First-principles data

V2Pt3Zn in P4/mmm by r2SCAN → log moment slope with log volume 2.68, hydrostatic bulk modulus 204 GPa